Computed values

compound	system	method	remark	result
C substituting for O together with added H near the amorphous SiO₂/amorphous InGaZnO₄ interface (structural model 2)	3.4 Å into the amorphous InGaZnO4 from interface 2	HSE06	one site in one model; one charge is only metastable; the glass itself may hold the carrier; includes a wider rearrangement of the stack; this method missed its lab check	transition level above valence band of amorphous InGaZnO4 (+1/0) 2.72 eV
near-interfacial O_i defect in an a-HfO₂/a-InGaZnO₄ stack	4.5 Å into the amorphous InGaZnO4 from interface 2, bonded to 2 O at charge +2, bonded to 1 In + 2 Zn at charge -2	r2SCAN	one site in one model; a metastable level in HSE06; the glass itself may hold the carrier; the defect moves or rebonds away from this site; not converged with the cell's size; its depth differs with its charge; the same calculation in HSE06 missed its lab check	transition level above valence band of amorphous InGaZnO4 (-1/-2) 0.94 eV